With DFT (PBE), we obtain for ordered Zr₀.₅Ti₀.₅Pb (Pmma, no. 51) (+2% uniaxial strain along [100]) (remark: doubtful) a mean atomic volume of 23 Å³/atom.